HfCl4 adsorbed on a full inhibitor layer of acetic acid (bound by AcOH + NH2* → C2H3O2* + NH3; 4.3 per nm²) on amorphous Si3N4 with 4.3 NH2 and 4.3 NH per nm² (1.16 nm² cell) was studied in transition-state theory on ωB97M-V//r²SCAN+rVV10 (remark: not checked against measurements; one patch of a glass that a learned potential made; the slab has a lower form; with estimated vibrations), where its Arrhenius desorption activation energy of the intact molecule at 250 °C equals 1.98 eV, its common logarithm of k_des in s⁻¹ for the molecularly adsorbed species leaving intact at 150 °C equals -5.6, its common logarithm of k_des in s⁻¹ for the molecularly adsorbed species leaving intact at 250 °C equals -1.1 and its common logarithm of k_des in s⁻¹ for the molecularly adsorbed species leaving intact at 350 °C equals 2.0. Within transition-state theory on rev-vdW-DF2//r²SCAN+rVV10, tris(acetylacetonato)ruthenium adsorbed on a full inhibitor layer of (dimethylamino)trimethylsilane (bound by SiMe3(NMe2) + H* → SiC3H9* + C2H7N; 0.7 per nm²) on SiOCH, modeled as methylated amorphous SiO2 with 2.8 Si-CH3 and 1.4 OH per nm² (A = 1.45 nm² per cell) (remark: not checked against measurements; crowded by its periodic images; one patch of a glass that a learned potential made; the slab may have a lower form; with estimated vibrations) is found to have an Arrhenius desorption activation energy of the intact molecule at 250 °C of 0.92 eV, a common logarithm of k_des in s⁻¹ for the molecularly adsorbed species leaving intact at 150 °C of 8.3, a common logarithm of k_des in s⁻¹ for the molecularly adsorbed species leaving intact at 250 °C of 10.4 and a common logarithm of k_des in s⁻¹ for the molecularly adsorbed species leaving intact at 350 °C of 11.8. MoO2Br2 adsorbed on a full inhibitor layer of aniline (bound by aniline + OH* → C6H6N* + H2O; 4.5 per nm²), less one molecule per cell, on a-Al2O3 with a surface OH coverage of 7.2 per nm² (A = 1.11 nm² per cell) was studied in transition-state theory on optB88-vdW//r²SCAN+rVV10 (remark: not checked against measurements; one patch of a glass that a learned potential made; the slab has a lower form; with estimated vibrations), where its Arrhenius desorption activation energy of the intact molecule at 400 °C equals 0.76 eV, its common logarithm of k_des in s⁻¹ for the molecularly adsorbed species leaving intact at 250 °C equals 10.7 and its common logarithm of k_des in s⁻¹ for the molecularly adsorbed species leaving intact at 400 °C equals 12.4. Tetrakis(tert-butoxo)hafnium adsorbed on a full inhibitor layer of trimethoxy(propyl)silane (bound by Si(nPr)(OMe)3 → SiC5H13O2* + CH2O* + ½ H2; 2.0 per nm²), less one molecule per cell, on clean W(110) surface (A = 1.48 nm² per cell) was studied in transition-state theory on optB88-vdW//r²SCAN+rVV10 (remark: not checked against measurements; the reference layer relaxed to a lower form; with estimated vibrations), where its Arrhenius desorption activation energy of the intact molecule at 250 °C equals 1.49 eV, its common logarithm of k_des in s⁻¹ for the molecularly adsorbed species leaving intact at 150 °C equals 3.0, its common logarithm of k_des in s⁻¹ for the molecularly adsorbed species leaving intact at 250 °C equals 6.4 and its common logarithm of k_des in s⁻¹ for the molecularly adsorbed species leaving intact at 350 °C equals 8.7. MoCl5 adsorbed on a full inhibitor layer of butylphosphonic acid (bound by BuPO3H2 + OH* → PC4H10O3* + H2O; 3.3 per nm²), less one molecule per cell, on a-HfO2 with a surface OH coverage of 6.7 per nm² (A = 1.19 nm² per cell) was studied in transition-state theory on optB88-vdW//r²SCAN+rVV10 (remark: not checked against measurements; one patch of a glass that a learned potential made; with estimated vibrations), where its Arrhenius desorption activation energy of the intact molecule at 400 °C equals 1.42 eV, its common logarithm of k_des in s⁻¹ for the molecularly adsorbed species leaving intact at 250 °C equals 5.3, its common logarithm of k_des in s⁻¹ for the molecularly adsorbed species leaving intact at 400 °C equals 8.4 and its common logarithm of k_des in s⁻¹ for the molecularly adsorbed species leaving intact at 550 °C equals 10.3. Within transition-state theory on optB88-vdW//r²SCAN+rVV10, MoO2Cl2 adsorbed on a full inhibitor layer of trimethoxy(phenyl)silane (bound by SiPh(OMe)3 → SiC9H13O3* + ½ H2; 1.3 per nm²), less one molecule per cell, on bare Mo(110) (1.54 nm² cell) (remark: not checked against measurements; with estimated vibrations) is found to have an Arrhenius desorption activation energy of the intact molecule at 400 °C of 4.82 eV, a common logarithm of k_des in s⁻¹ for the molecularly adsorbed species leaving intact at 250 °C of -28.3, a common logarithm of k_des in s⁻¹ for the molecularly adsorbed species leaving intact at 400 °C of -17.9 and a common logarithm of k_des in s⁻¹ for the molecularly adsorbed species leaving intact at 550 °C of -11.4. Bis(ethylcyclopentadienyl)ruthenium adsorbed on a full inhibitor layer of (dimethylamino)trimethylsilane (bound by SiMe3(NMe2) + H* → SiC3H9* + C2H7N; 3.4 per nm²) on a-TiO2 with a surface OH coverage of 4.1 per nm² (A = 1.46 nm² per cell) was studied in transition-state theory on r²SCAN+rVV10 (remark: not checked against measurements; one patch of a glass that a learned potential made; with estimated vibrations), where its Arrhenius desorption activation energy of the intact molecule at 250 °C equals 0.63 eV, its log10 of the pre-exponential factor for molecular desorption in s⁻¹ at 250 °C equals 18.2, its common logarithm of k_des in s⁻¹ for the molecularly adsorbed species leaving intact at 150 °C equals 10.7 and its common logarithm of k_des in s⁻¹ for the molecularly adsorbed species leaving intact at 250 °C equals 12.2. Tricarbonyl(trimethylenemethane)ruthenium adsorbed on a full inhibitor layer of acetylacetone (enol) (bound by Hacac + OH* → C5H7O2* + H2O; 2.8 per nm²), less one molecule per cell, on Cu2O(100) slab with 5.6 bridge-bonded OH per nm² (native Cu oxide model) (A = 1.43 nm² per cell) was studied in transition-state theory on optB88-vdW//r²SCAN+rVV10 (remark: not checked against measurements; with estimated vibrations), where its Arrhenius desorption activation energy of the intact molecule at 250 °C equals 0.69 eV, its common logarithm of k_des in s⁻¹ for the molecularly adsorbed species leaving intact at 150 °C equals 9.3, its common logarithm of k_des in s⁻¹ for the molecularly adsorbed species leaving intact at 250 °C equals 10.9 and its common logarithm of k_des in s⁻¹ for the molecularly adsorbed species leaving intact at 350 °C equals 12.0. Within transition-state theory on r²SCAN+rVV10, tetrakis(dimethylamido)hafnium adsorbed on a full inhibitor layer of aniline (bound by aniline + OH* → C6H6N* + H2O; 3.9 per nm²) on a-Ta2O5 with a surface OH coverage of 4.7 per nm² (A = 1.27 nm² per cell) (remark: not checked against measurements; one patch of a glass that a learned potential made; the slab has a lower form; with estimated vibrations) is found to have an Arrhenius desorption activation energy of the intact molecule at 250 °C of 0.64 eV, a log10 of the pre-exponential factor for molecular desorption in s⁻¹ at 250 °C of 19.1, a common logarithm of k_des in s⁻¹ for the molecularly adsorbed species leaving intact at 150 °C of 11.5 and a common logarithm of k_des in s⁻¹ for the molecularly adsorbed species leaving intact at 250 °C of 12.9. Tetrakis(dimethylamido)hafnium adsorbed on a full inhibitor layer of trichloro(propyl)silane (bound by Si(nPr)Cl3 → SiC3H7Cl* + 2 Cl*; 1.3 per nm²), less one molecule per cell, on clean Ru(0001) surface (A = 1.57 nm² per cell) was studied in transition-state theory on rev-vdW-DF2//r²SCAN+rVV10 (remark: not checked against measurements; the inhibitors move aside, over an unknown barrier; with estimated vibrations), where its Arrhenius desorption activation energy of the intact molecule at 250 °C equals 3.32 eV, its common logarithm of k_des in s⁻¹ for the molecularly adsorbed species leaving intact at 150 °C equals -16.0, its common logarithm of k_des in s⁻¹ for the molecularly adsorbed species leaving intact at 250 °C equals -8.5 and its common logarithm of k_des in s⁻¹ for the molecularly adsorbed species leaving intact at 350 °C equals -3.3. Within transition-state theory on optB88-vdW//r²SCAN+rVV10, HfCl4 adsorbed on a full inhibitor layer of aniline (bound by aniline → aniline*; 1.8 per nm²), less one molecule per cell, on clean Pt(111) surface (A = 1.67 nm² per cell) (remark: not checked against measurements; with estimated vibrations) is found to have an Arrhenius desorption activation energy of the intact molecule at 250 °C of 2.30 eV, a common logarithm of k_des in s⁻¹ for the molecularly adsorbed species leaving intact at 150 °C of -10.2, a common logarithm of k_des in s⁻¹ for the molecularly adsorbed species leaving intact at 250 °C of -4.9 and a common logarithm of k_des in s⁻¹ for the molecularly adsorbed species leaving intact at 350 °C of -1.4. Within transition-state theory on optB88-vdW//r²SCAN+rVV10, bis(ethylcyclopentadienyl)ruthenium adsorbed on a full inhibitor layer of acetic acid (bound by AcOH → C2H3O2* + ½ H2; 6.7 per nm²), less one molecule per cell, on clean Cu(111) surface (A = 1.48 nm² per cell) (remark: not checked against measurements; with estimated vibrations) is found to have an Arrhenius desorption activation energy of the intact molecule at 250 °C of 0.77 eV, a common logarithm of k_des in s⁻¹ for the molecularly adsorbed species leaving intact at 150 °C of 9.0, a common logarithm of k_des in s⁻¹ for the molecularly adsorbed species leaving intact at 250 °C of 10.8 and a common logarithm of k_des in s⁻¹ for the molecularly adsorbed species leaving intact at 350 °C of 12.0. Within transition-state theory on r²SCAN+rVV10, tricarbonyl(trimethylenemethane)ruthenium adsorbed on pristine (100) surface of TiN (A = 1.16 nm² per cell) (remark: not checked against measurements) is found to have an Arrhenius desorption activation energy of the intact molecule at 250 °C of 1.47 eV, a log10 of the pre-exponential factor for molecular desorption in s⁻¹ at 250 °C of 19.3, a common logarithm of k_des in s⁻¹ for the molecularly adsorbed species leaving intact at 150 °C of 1.7, a common logarithm of k_des in s⁻¹ for the molecularly adsorbed species leaving intact at 250 °C of 5.1, a common logarithm of k_des in s⁻¹ for the molecularly adsorbed species leaving intact at 350 °C of 7.4 and a common logarithm of k_des in s⁻¹ for the molecularly adsorbed species leaving intact at 450 °C of 9.0.